Formula  Symmetry  Functional  Result
Cu2ZrTe2Se  C2/m  DFT-r2SCAN  first-neighbor distance r(Cu–Se) 2.42 Å; first-neighbor distance r(Cu–Te) 2.58 Å; first-neighbor distance r(Zr–Se) 2.66 Å
RbNpO2(CO3)  Pmn21  DFT-r2SCAN  magnetisation μ0M 0.16 T